Computed values

Rb2F3 [Cmc21]
functional: r²SCAN
electrons per atom (filled shells, Rb 4p): 6.0
band centre from the valence band top (filled shells, Rb 4p): -7.71 eV
electrons per atom (filled shells, F 2p): 5.6
band centre from the valence band top (filled shells, F 2p): -1.43 eV

tetragonal ADA (AsH<sub>6</sub>NO<sub>4</sub>)
functional: r²SCAN
electrons per atom (filled shells, As 4p): 1.2
band centre from the valence band top (filled shells, As 4p): -4.03 eV
electrons per atom (filled shells, O 2p): 5.0
band centre from the valence band top (filled shells, O 2p): -1.82 eV

rhombohedral BiLa<sub>2</sub>Se [R-3m]
functional: r2SCAN+rVV10
electrons per atom (filled shells, La 5d): 2.0
electrons per atom (filled shells, La 4f): 0.2
band centre from the Fermi level (filled shells, La 4f): -1.95 eV
electrons per atom (filled shells, Bi 6s): 1.5
band centre from the Fermi level (filled shells, Bi 6s): -10.78 eV
electrons per atom (filled shells, Bi 6p): 3.6

monoclinic Cu<sub>2</sub>Ge<sub>4</sub>Sr<sub>3</sub> [C2/m]
functional: r²SCAN
electrons per atom (filled shells, Cu 3d): 9.8
band centre from the Fermi level (filled shells, Cu 3d): -3.09 eV
electrons per atom (filled shells, Ge 4s): 1.5
band centre from the Fermi level (filled shells, Ge 4s): -8.42 eV
electrons per atom (filled shells, Ge 4p): 3.5
band centre from the Fermi level (filled shells, Ge 4p): -2.30 eV

SrAgBi2 [P4/nmm]
functional: r2SCAN+rVV10
electrons per atom (filled shells, Ag 4d): 9.8
band centre from the Fermi level (filled shells, Ag 4d): -4.75 eV
electrons per atom (filled shells, Bi 6s): 1.9
band centre from the Fermi level (filled shells, Bi 6s): -10.70 eV
electrons per atom (filled shells, Bi 6p): 3.8
band centre from the Fermi level (filled shells, Bi 6p): -2.06 eV

orthorhombic La<sub>5</sub>N<sub>9</sub>Si<sub>3</sub> [Cmce]
functional: r²SCAN
electrons per atom (filled shells, N 2p): 4.2
band centre from the valence band top (filled shells, N 2p): -2.23 eV

Mg2Ga5Al [Pbam]
functional: r²SCAN
electrons per atom (filled shells, Ga 4s): 1.3
band centre from the Fermi level (filled shells, Ga 4s): -5.76 eV
electrons per atom (filled shells, Ga 4p): 2.2
band centre from the Fermi level (filled shells, Ga 4p): -3.89 eV
electrons per atom (filled shells, Al 3p): 2.1
band centre from the Fermi level (filled shells, Al 3p): -4.38 eV

CeCrOS2 [C2/m]
functional: r²SCAN
electrons per atom (filled shells, Ce 5d): 1.3
band centre from the Fermi level (filled shells, Ce 5d): -4.63 eV
electrons per atom (filled shells, Ce 4f): 1.2
band centre from the Fermi level (filled shells, Ce 4f): -0.60 eV
electrons per atom (filled shells, Cr 3d): 4.4
band centre from the Fermi level (filled shells, Cr 3d): -3.08 eV

tetragonal GaRh<sub>4</sub>VZn<sub>2</sub> [P4/mmm]
functional: r²SCAN
electrons per atom (filled shells, V 3d): 3.7
band centre from the Fermi level (filled shells, V 3d): -2.98 eV
electrons per atom (filled shells, Rh 4d): 8.5
band centre from the Fermi level (filled shells, Rh 4d): -3.10 eV
electrons per atom (filled shells, Zn 3d): 10
band centre from the Fermi level (filled shells, Zn 3d): -7.53 eV

cubic AgInScZr [F-43m]
functional: r²SCAN
electrons per atom (filled shells, Sc 3d): 1.8
band centre from the Fermi level (filled shells, Sc 3d): -1.64 eV
electrons per atom (filled shells, Zr 4d): 3.1
band centre from the Fermi level (filled shells, Zr 4d): -1.81 eV
electrons per atom (filled shells, Ag 4d): 9.7
band centre from the Fermi level (filled shells, Ag 4d): -5.26 eV

orthorhombic CrCuInS<sub>4</sub> [Imma]
functional: r²SCAN
electrons per atom (filled shells, Cu 3d): 9.6
band centre from the Fermi level (filled shells, Cu 3d): -2.15 eV
electrons per atom (filled shells, In 5s): 0.9
band centre from the Fermi level (filled shells, In 5s): -6.43 eV
electrons per atom (filled shells, In 5p): 1.6
electrons per atom (filled shells, Cr 3d): 4.7

Ca2NiCuSn4 [Amm2]
functional: r²SCAN
electrons per atom (filled shells, Sn 5p): 3.2
band centre from the Fermi level (filled shells, Sn 5p): -2.86 eV